Task: estimate the r²SCAN result for an In atom (bonded to 5 O and 1 H; to 6 O without the defect; 2.06 Å from the defect) at an O vacancy with one H 3.4 Å away (charge -1; as H on metal; the missing O was bonded to 3 In and 1 Zn; the metals nearest to the vacant site are In at 1.7 Å, In at 2.0 Å, In at 2.4 Å, In at 2.5 Å and Zn at 3.7 Å) in amorphous In-Zn oxide (In:Zn = 5:1) (remark: such values missed their lab check, which had only other elements; a learned potential made the glass; the structure isn't a minimum in HSE06; it may ionize in a larger cell; metals trap two of the electrons, and in HSE06 such forms are almost never as stable as charge +1; the sign means little, as η is near 1).
Answer: ¹¹⁵In NMR quadrupolar coupling parameter C_Q -242 MHz and ηQ 0.95

Task: estimate the r²SCAN result for an In atom (bonded to 6 O; 2.53 Å from the defect) at interstitial H (charge -1; as H on metal; nearest metals In at 2.1 Å, In at 2.2 Å, In at 2.4 Å, In at 2.5 Å and In at 3.2 Å) in amorphous-phase In2O3 (remark: such values missed their lab check, which had only other elements; a learned potential made the glass; usually not the lowest form at this charge; includes a lasting rearrangement of the glass).
Answer: ¹¹⁵In NMR quadrupolar coupling parameter C_Q -313 MHz and ηQ 0.76

Task: estimate the HSE06 on r2SCAN geometries result for an In atom (bonded to 5 O; 2.73 Å from the defect) at interstitial H (charge +1; as a hydroxyl; nearest metals Zn at 2.5 Å, Ga at 2.5 Å, Zn at 2.5 Å, In at 2.7 Å and In at 2.7 Å) in amorphous phase of In-Ga-Zn-O with 2:1:2 cation stoichiometry (remark: such values missed their lab check, which had only other elements; a learned potential made the glass; includes a lasting rearrangement of the glass).
Answer: ¹¹⁵In NMR quadrupolar coupling parameter C_Q 153 MHz

Q: What does r²SCAN give for an In atom (bonded to 6 O; 3.96 Å from the defect) at an O vacancy holding one H (charge +1; as H on metal; the missing O was bonded to 2 In and 2 Ga; nearest metals In at 1.9 Å, Ga at 2.0 Å, In at 2.1 Å, Ga at 2.9 Å and Ga at 3.6 Å) in amorphous In-Ga-O with In:Ga = 2:1 (remark: such values missed their lab check, which had only other elements; a learned potential made the glass; includes a lasting rearrangement of the glass)?
A: The ¹¹⁵In NMR quadrupolar coupling parameter C_Q is 140 MHz and the ηQ is 0.39.

Task: estimate the LAK on r2SCAN geometries result for an In atom (bonded to 6 O at 2.11 to 2.52 Å) in amorphous phase of In-Ga-Zn-O with 10:1:1 cation stoichiometry (defect-free, quenched sample 5) (remark: such values missed their lab check, which had only other elements; a learned potential made the glass).
Answer: ¹¹⁵In NMR quadrupolar coupling parameter C_Q 193 MHz

Task: estimate the HSE06 on r2SCAN geometries result for an In atom (bonded to 5 O; 3.37 Å from the defect) at interstitial H (charge +1; as a hydroxyl; nearest metals In at 2.6 Å, In at 2.6 Å, In at 2.6 Å, In at 2.8 Å and In at 3.2 Å) in amorphous In-Ga-O with In:Ga = 3:1 (remark: such values missed their lab check, which had only other elements; a learned potential made the glass; includes a lasting rearrangement of the glass).
Answer: ¹¹⁵In NMR quadrupolar coupling parameter C_Q 205 MHz

Task: estimate the r2SCAN with semicore states result for an In atom (bonded to 5 O at 2.13 to 2.33 Å) in amorphous phase of In-Ga-Zn-O with 5:1:6 cation stoichiometry (defect-free, quenched sample 5) (remark: such values missed their lab check, which had only other elements; a learned potential made the glass).
Answer: ¹¹⁵In NMR quadrupolar coupling parameter C_Q -122 MHz

Task: estimate the r2SCAN with semicore states result for an In atom (bonded to 6 O at 2.06 to 2.41 Å) (the lower in coupling of 2 such) in amorphous In-Ga-Zn oxide (In:Ga:Zn = 3:2:1) (defect-free, quenched sample 4) (remark: such values missed their lab check, which had only other elements; a learned potential made the glass).
Answer: ¹¹⁵In NMR quadrupolar coupling parameter C_Q -316 MHz

Q: What does HSE06 on r2SCAN geometries give for an In atom (bonded to 6 O; 3.32 Å from the defect) at an O vacancy with one H 4.1 Å away (charge -1; as H on metal; the missing O was bonded to 3 In and 1 Ga; the metals nearest to the vacant site are In at 1.6 Å, In at 1.7 Å, In at 2.5 Å, In at 3.3 Å and In at 3.4 Å) in amorphous In-Ga-Zn oxide (In:Ga:Zn = 4:1:1) (remark: such values missed their lab check, which had only other elements; a learned potential made the glass; it may ionize in a larger cell; metals trap two of the electrons, and in HSE06 such forms are almost never as stable as charge +1)?
A: The ¹¹⁵In NMR quadrupolar coupling parameter C_Q is 288 MHz.

Q: What does r²SCAN give for an In atom (bonded to 5 O; to 6 O without the defect; 3.99 Å from the defect) at an O vacancy holding one H (charge +1; as H on metal; the missing O was bonded to 4 Zn; nearest metals Zn at 1.9 Å, Zn at 1.9 Å, Zn at 2.1 Å, Zn at 2.6 Å and Zn at 3.2 Å) in amorphous In-Zn oxide (In:Zn = 1:5) (remark: such values missed their lab check, which had only other elements; a learned potential made the glass)?
A: The ¹¹⁵In NMR quadrupolar coupling parameter C_Q is -200 MHz and the ηQ is 0.60.

Task: estimate the LAK on r2SCAN geometries result for an In atom (bonded to 6 O at 2.14 to 2.46 Å) in amorphous In-Ga-Zn oxide (In:Ga:Zn = 5:1:3) (defect-free, quenched sample 5) (remark: such values missed their lab check, which had only other elements; a learned potential made the glass).
Answer: ¹¹⁵In NMR quadrupolar coupling parameter C_Q 143 MHz

Q: What does r²SCAN give for an In atom (bonded to 5 O; 3.97 Å from the defect) at an O vacancy holding one H (charge -1; as H on metal; the missing O was bonded to 2 In, 1 Ga and 1 Zn; nearest metals In at 1.7 Å, Zn at 2.2 Å, Ga at 2.3 Å, In at 3.1 Å and Ga at 3.4 Å) in amorphous phase of In-Ga-Zn-O with 2:3:1 cation stoichiometry (remark: such values missed their lab check, which had only other elements; a learned potential made the glass; it may ionize in a larger cell; metals trap two of the electrons, and in HSE06 such forms are almost never as stable as charge +1; the sign means little, as η is near 1)?
A: The ¹¹⁵In NMR quadrupolar coupling parameter C_Q is 219 MHz and the ηQ is 0.93.

Task: estimate the LAK on r2SCAN geometries result for an In atom (bonded to 5 O at 2.01 to 2.56 Å) in amorphous In-Ga-O with In:Ga = 1:2 (defect-free, quenched sample 5) (remark: such values missed their lab check, which had only other elements; a learned potential made the glass).
Answer: ¹¹⁵In NMR quadrupolar coupling parameter C_Q 385 MHz

Task: estimate the LAK on r2SCAN geometries result for an In atom (bonded to 6 O at 2.11 to 2.29 Å) in amorphous phase of In-Ga-Zn-O with 2:1:1 cation stoichiometry (defect-free, quenched sample 8) (remark: such values missed their lab check, which had only other elements; a learned potential made the glass).
Answer: ¹¹⁵In NMR quadrupolar coupling parameter C_Q 237 MHz

Q: What does r2SCAN with semicore states give for an In atom (bonded to 6 O at 2.13 to 2.34 Å) in amorphous phase of In-Ga-Zn-O with 1:2:1 cation stoichiometry (defect-free, quenched sample 6) (remark: such values missed their lab check, which had only other elements; a learned potential made the glass)?
A: The ¹¹⁵In NMR quadrupolar coupling parameter C_Q is 186 MHz.

Q: What does r²SCAN give for an In atom (bonded to 5 O; 3.73 Å from the defect) at an O vacancy (charge +2; the missing O was bonded to 1 In and 2 Ga; nearest metals In at 2.4 Å, Ga at 2.9 Å, In at 3.3 Å, Ga at 3.4 Å and Ga at 3.5 Å) in amorphous In-Ga-O with In:Ga = 1:1 (remark: such values missed their lab check, which had only other elements; a learned potential made the glass; includes a lasting rearrangement of the glass; the sign means little, as η is near 1)?
A: The ¹¹⁵In NMR quadrupolar coupling parameter C_Q is -107 MHz and the ηQ is 0.94.

Task: estimate the LAK on r2SCAN geometries result for an In atom (bonded to 6 O; 3.78 Å from the defect) at interstitial H (charge -1; as a hydroxyl; nearest metals Zn at 2.4 Å, Zn at 2.5 Å, In at 2.7 Å, In at 2.8 Å and In at 3.0 Å) in amorphous In-Zn-O with In:Zn = 2:1 (remark: such values missed their lab check, which had only other elements; a learned potential made the glass; metals trap two of the electrons, and in HSE06 such forms are almost never as stable as charge +1; includes a lasting rearrangement of the glass).
Answer: ¹¹⁵In NMR quadrupolar coupling parameter C_Q -254 MHz

Task: estimate the HSE06 on r2SCAN geometries result for an In atom (bonded to 5 O; 2.82 Å from the defect) at interstitial H (charge -1; as a hydroxyl; nearest metals Ga at 2.4 Å, Zn at 2.5 Å, Ga at 2.8 Å, In at 2.8 Å and Zn at 3.0 Å) in amorphous phase of In-Ga-Zn-O with 1:4:1 cation stoichiometry (remark: such values missed their lab check, which had only other elements; a learned potential made the glass; metals trap two of the electrons, and in HSE06 such forms are almost never as stable as charge +1).
Answer: ¹¹⁵In NMR quadrupolar coupling parameter C_Q -146 MHz

Task: estimate the r2SCAN with semicore states result for an In atom (bonded to 5 O at 2.04 to 2.60 Å) in amorphous In-Ga-O with In:Ga = 1:5 (defect-free, quenched sample 3) (remark: such values missed their lab check, which had only other elements; a learned potential made the glass; the sign means little, as η is near 1).
Answer: ¹¹⁵In NMR quadrupolar coupling parameter C_Q -227 MHz

Q: What does LAK on r2SCAN geometries give for an In atom (with a share of the trapped electrons; neighbours O at 2.12, 2.13, 2.14 and 2.24 Å; nearest metal Zn at 2.66 Å; 3.12 Å from the defect) at interstitial H (charge -1; as a hydroxyl; nearest metals In at 2.5 Å, In at 2.7 Å, In at 2.8 Å, In at 2.8 Å and In at 3.1 Å) in amorphous In-Zn-O with In:Zn = 1:1 (remark: such values missed their lab check, which had only other elements; a learned potential made the glass; it may ionize in a larger cell; metals trap two of the electrons, and in HSE06 such forms are almost never as stable as charge +1)?
A: The ¹¹⁵In NMR quadrupolar coupling parameter C_Q is -134 MHz and the ηQ is 0.67.

Q: What does LAK on r2SCAN geometries give for an In atom (bonded to 5 O at 2.11 to 2.22 Å) in amorphous In-Ga-Zn oxide (In:Ga:Zn = 3:1:1) (defect-free, quenched sample 8) (remark: such values missed their lab check, which had only other elements; a learned potential made the glass; the sign means little, as η is near 1)?
A: The ¹¹⁵In NMR quadrupolar coupling parameter C_Q is -221 MHz.

Q: What does HSE06 on r2SCAN geometries give for an In atom (bonded to 5 O; 2.45 Å from the defect) at interstitial H (charge -1; as a hydroxyl; nearest metals In at 2.4 Å, In at 2.5 Å, Zn at 2.6 Å, Zn at 2.8 Å and In at 3.0 Å) in amorphous In-Zn-O with In:Zn = 1:3 (remark: such values missed their lab check, which had only other elements; a learned potential made the glass; it may ionize in a larger cell; metals trap two of the electrons, and in HSE06 such forms are almost never as stable as charge +1)?
A: The ¹¹⁵In NMR quadrupolar coupling parameter C_Q is -173 MHz.

Q: What does r2SCAN with semicore states give for an In atom (bonded to 5 O at 2.07 to 2.19 Å) in amorphous In-Zn-O with In:Zn = 1:2 (defect-free, quenched sample 3) (remark: such values missed their lab check, which had only other elements; a learned potential made the glass)?
A: The ¹¹⁵In NMR quadrupolar coupling parameter C_Q is 316 MHz.

Task: estimate the LAK on r2SCAN geometries result for an In atom (bonded to 6 O; to 5 O without the defect; 3.90 Å from the defect) at an O vacancy (charge +2; the missing O was bonded to 3 In and 1 Zn; nearest metals In at 2.3 Å, In at 2.3 Å, In at 2.4 Å, Zn at 2.8 Å and Zn at 3.3 Å) in amorphous In-Ga-Zn oxide (In:Ga:Zn = 2:1:3) (remark: such values missed their lab check, which had only other elements; a learned potential made the glass).
Answer: ¹¹⁵In NMR quadrupolar coupling parameter C_Q -200 MHz